ThAsTe (space group I4/mmm); GGA-PBEsol; phonon-limited resistivity along the most conductive direction at 300 K 51.39 μΩ-cm; maximum-to-minimum directional resistivity ratio 3.30; resistivity due to phonon scattering at 77 K, calculated with Ziman's formula 15.35 μΩ-cm; relative temperature coefficient of the electron-phonon resistivity, d(ln ρ)/dT, at 300 K 0.34 % per K; Drude transport lifetime τ_tr at T = 300 K 5.0 fs; PBEsol plasma energy 3.83 eV
Li2PdP (space group R3m); r²SCAN; phonon-limited resistivity along the most conductive direction at 300 K 14.87 μΩ-cm; maximum-to-minimum directional resistivity ratio 23.98; r2SCAN electron-phonon resistivity at 77 K in the Ziman approximation 3.67 μΩ-cm; phonon-limited temperature coefficient of resistivity α (r2SCAN, 300 K) 0.367 % per K; electron transport lifetime τ_tr at 300 K (Drude model, r2SCAN) 7.1 fs; intraband plasma energy at the r2SCAN level 5.63 eV
Li2Ag5In (space group P4/mmm); GGA-PBEsol; phonon-limited resistivity along the most conductive direction at 300 K 4.33 μΩ-cm; maximum-to-minimum directional resistivity ratio 1.27; resistivity due to phonon scattering at 77 K, calculated with Ziman's formula 0.95 μΩ-cm; relative temperature coefficient of the electron-phonon resistivity, d(ln ρ)/dT, at 300 K 0.36 % per K; Drude transport lifetime τ_tr at T = 300 K 16.5 fs; PBEsol plasma energy 7.66 eV
Li2NiGa (space group F-43m); GGA-PBEsol; phonon-limited resistivity along the most conductive direction at 300 K 7.86 μΩ-cm; maximum-to-minimum directional resistivity ratio 1.00; resistivity due to phonon scattering at 77 K, calculated with Ziman's formula 1.12 μΩ-cm; relative temperature coefficient of the electron-phonon resistivity, d(ln ρ)/dT, at 300 K 0.38 % per K; Drude transport lifetime τ_tr at T = 300 K 13.3 fs; PBEsol plasma energy 6.85 eV
NaCl-type PaP; GGA-PBEsol; phonon-limited resistivity along the most conductive direction at 300 K 8.34 μΩ-cm; maximum-to-minimum directional resistivity ratio 1.00; resistivity due to phonon scattering at 77 K, calculated with Ziman's formula 1.40 μΩ-cm; relative temperature coefficient of the electron-phonon resistivity, d(ln ρ)/dT, at 300 K 0.37 % per K; Drude transport lifetime τ_tr at T = 300 K 55.3 fs; PBEsol plasma energy 3.26 eV
lanthanum monobromide (LaBr) (space group P63/mmc); GGA-PBEsol; phonon-limited resistivity along the most conductive direction at 300 K 13.15 μΩ-cm; maximum-to-minimum directional resistivity ratio 14.82; 300 K nanowire resistivity for a square cross section 8 nm on a side 24.0 μΩ-cm
LiAgB2 (space group R3m); GGA-PBEsol; phonon-limited resistivity along the most conductive direction at 300 K 14.98 μΩ-cm; maximum-to-minimum directional resistivity ratio 2.06; resistivity due to phonon scattering at 77 K, calculated with Ziman's formula 1.29 μΩ-cm; relative temperature coefficient of the electron-phonon resistivity, d(ln ρ)/dT, at 300 K 0.51 % per K; Drude transport lifetime τ_tr at T = 300 K 10.5 fs; PBEsol plasma energy 5.08 eV
ThIr2Si2 (space group I4/mmm); r²SCAN; phonon-limited resistivity along the most conductive direction at 300 K 11.51 μΩ-cm; maximum-to-minimum directional resistivity ratio 2.54; r2SCAN electron-phonon resistivity at 77 K in the Ziman approximation 2.81 μΩ-cm; phonon-limited temperature coefficient of resistivity α (r2SCAN, 300 K) 0.383 % per K; electron transport lifetime τ_tr at 300 K (Drude model, r2SCAN) 16.7 fs; intraband plasma energy at the r2SCAN level 3.89 eV
ThGeS (space group I4/mmm); GGA-PBEsol; phonon-limited resistivity along the most conductive direction at 300 K 13.87 μΩ-cm; maximum-to-minimum directional resistivity ratio 9.97; resistivity due to phonon scattering at 77 K, calculated with Ziman's formula 3.52 μΩ-cm; relative temperature coefficient of the electron-phonon resistivity, d(ln ρ)/dT, at 300 K 0.35 % per K; Drude transport lifetime τ_tr at T = 300 K 11.1 fs; PBEsol plasma energy 4.72 eV
BaRh2GeAs (space group I4mm); r²SCAN; phonon-limited resistivity along the most conductive direction at 300 K 32.31 μΩ-cm; maximum-to-minimum directional resistivity ratio 1.99; r2SCAN electron-phonon resistivity at 77 K in the Ziman approximation 7.04 μΩ-cm; phonon-limited temperature coefficient of resistivity α (r2SCAN, 300 K) 0.354 % per K; electron transport lifetime τ_tr at 300 K (Drude model, r2SCAN) 10.5 fs; intraband plasma energy at the r2SCAN level 3.47 eV
D022 NbGa3; GGA-PBEsol; phonon-limited resistivity along the most conductive direction at 300 K 22.96 μΩ-cm; maximum-to-minimum directional resistivity ratio 1.08; resistivity due to phonon scattering at 77 K, calculated with Ziman's formula 3.17 μΩ-cm; relative temperature coefficient of the electron-phonon resistivity, d(ln ρ)/dT, at 300 K 0.37 % per K; Drude transport lifetime τ_tr at T = 300 K 38.2 fs; PBEsol plasma energy 2.30 eV
cubic Laves phase CaRh2; GGA-PBEsol; phonon-limited resistivity along the most conductive direction at 300 K 79.23 μΩ-cm; maximum-to-minimum directional resistivity ratio 1.00; resistivity due to phonon scattering at 77 K, calculated with Ziman's formula 15.51 μΩ-cm; relative temperature coefficient of the electron-phonon resistivity, d(ln ρ)/dT, at 300 K 0.348 % per K; Drude transport lifetime τ_tr at T = 300 K 3.0 fs; PBEsol plasma energy 4.53 eV
Li4RhGe (space group Immm); r²SCAN; phonon-limited resistivity along the most conductive direction at 300 K 8.47 μΩ-cm
nickel polonide (NiPo) (space group P63/mmc); r²SCAN; phonon-limited resistivity along the most conductive direction at 300 K 11.62 μΩ-cm
ScPdAl5 (space group P4/mmm); GGA-PBEsol; phonon-limited resistivity along the most conductive direction at 300 K 9.33 μΩ-cm; maximum-to-minimum directional resistivity ratio 2.16; resistivity due to phonon scattering at 77 K, calculated with Ziman's formula 1.25 μΩ-cm; relative temperature coefficient of the electron-phonon resistivity, d(ln ρ)/dT, at 300 K 0.39 % per K; Drude transport lifetime τ_tr at T = 300 K 16.4 fs; PBEsol plasma energy 5.13 eV
Li2YCu2Si2 (space group R-3m); r²SCAN; phonon-limited resistivity along the most conductive direction at 300 K 9.51 μΩ-cm; maximum-to-minimum directional resistivity ratio 7.54; r2SCAN electron-phonon resistivity at 77 K in the Ziman approximation 1.61 μΩ-cm; phonon-limited temperature coefficient of resistivity α (r2SCAN, 300 K) 0.39 % per K; electron transport lifetime τ_tr at 300 K (Drude model, r2SCAN) 18.8 fs; intraband plasma energy at the r2SCAN level 4.41 eV
YCuSi (space group P-6m2); GGA-PBEsol; phonon-limited resistivity along the most conductive direction at 300 K 22.90 μΩ-cm; maximum-to-minimum directional resistivity ratio 1.58; resistivity due to phonon scattering at 77 K, calculated with Ziman's formula 4.89 μΩ-cm; relative temperature coefficient of the electron-phonon resistivity, d(ln ρ)/dT, at 300 K 0.36 % per K; Drude transport lifetime τ_tr at T = 300 K 6.9 fs; PBEsol plasma energy 4.83 eV
LiNiSb2 (space group P-3m1); r²SCAN; phonon-limited resistivity along the most conductive direction at 300 K 11.35 μΩ-cm; maximum-to-minimum directional resistivity ratio 2.64; r2SCAN electron-phonon resistivity at 77 K in the Ziman approximation 2.60 μΩ-cm; phonon-limited temperature coefficient of resistivity α (r2SCAN, 300 K) 0.36 % per K; electron transport lifetime τ_tr at 300 K (Drude model, r2SCAN) 13.2 fs; intraband plasma energy at the r2SCAN level 5.09 eV
LaRuGeH (space group P4/nmm); GGA-PBEsol; phonon-limited resistivity along the most conductive direction at 300 K 43.99 μΩ-cm; maximum-to-minimum directional resistivity ratio 1.56; resistivity due to phonon scattering at 77 K, calculated with Ziman's formula 8.97 μΩ-cm; relative temperature coefficient of the electron-phonon resistivity, d(ln ρ)/dT, at 300 K 0.36 % per K; Drude transport lifetime τ_tr at T = 300 K 17.0 fs; PBEsol plasma energy 2.40 eV
Lu2RhIr (space group Fm-3m); GGA-PBEsol; phonon-limited resistivity along the most conductive direction at 300 K 4.81 μΩ-cm; maximum-to-minimum directional resistivity ratio 1.00; resistivity due to phonon scattering at 77 K, calculated with Ziman's formula 0.93 μΩ-cm; relative temperature coefficient of the electron-phonon resistivity, d(ln ρ)/dT, at 300 K 0.35 % per K; Drude transport lifetime τ_tr at T = 300 K 61.6 fs; PBEsol plasma energy 4.06 eV
BaSn3 (space group P63/mmc); GGA-PBEsol; phonon-limited resistivity along the most conductive direction at 300 K 14.13 μΩ-cm; maximum-to-minimum directional resistivity ratio 5.70; resistivity due to phonon scattering at 77 K, calculated with Ziman's formula 6.97 μΩ-cm; relative temperature coefficient of the electron-phonon resistivity, d(ln ρ)/dT, at 300 K 0.341 % per K; Drude transport lifetime τ_tr at T = 300 K 5.9 fs; PBEsol plasma energy 5.16 eV
SrRhHgH (space group P-6m2); GGA-PBEsol; phonon-limited resistivity along the most conductive direction at 300 K 9.00 μΩ-cm; maximum-to-minimum directional resistivity ratio 1.13; resistivity due to phonon scattering at 77 K, calculated with Ziman's formula 1.73 μΩ-cm; relative temperature coefficient of the electron-phonon resistivity, d(ln ρ)/dT, at 300 K 0.41 % per K; Drude transport lifetime τ_tr at T = 300 K 23.8 fs; PBEsol plasma energy 4.59 eV
PrPd2Si2 (space group I4/mmm); r²SCAN; phonon-limited resistivity along the most conductive direction at 300 K 8.90 μΩ-cm
LiGa2Al (space group P4/mmm); GGA-PBEsol; phonon-limited resistivity along the most conductive direction at 300 K 5.77 μΩ-cm; maximum-to-minimum directional resistivity ratio 1.05; resistivity due to phonon scattering at 77 K, calculated with Ziman's formula 0.92 μΩ-cm; relative temperature coefficient of the electron-phonon resistivity, d(ln ρ)/dT, at 300 K 0.37 % per K; Drude transport lifetime τ_tr at T = 300 K 8.9 fs; PBEsol plasma energy 9.68 eV